First-principles data

transition-state theory on rev-vdW-DF2//r²SCAN+rVV10 gives butanoic acid adsorbed on amorphous HfO₂ with 6.7 OH/nm² (1.19 nm² slab cell, gas phase at 10 Pa) (remark: not checked against measurements; one patch of a glass that a learned potential made) a log10(θ) at adsorption-desorption equilibrium for the intact molecule, 250 °C, reactions ignored of -1.9.

r²SCAN+rVV10 predicts that a surface Ni atom (bonded to 4 Si, and to 2 C of the adsorbate; 0.2 Å above the adsorbate-free surface's top heavy atom) beside intact adsorbed acetylacetone (enol) on bare, unpassivated NiSi(010) (space group No. 62, Pnma setting, b shortest) (θ = 0.89 nm⁻²) (remark: the thin slab distorts; the surface is metastable, as it has a lower form) has a shortest Ni-Si bond distance of 2.27 angstrom, a longest Ni-Si bond distance of 2.34 angstrom, a smallest r(Ni–C) to the adsorbed species of 2.16 angstrom and a d_max(Ni–C_ads) of 2.38 angstrom.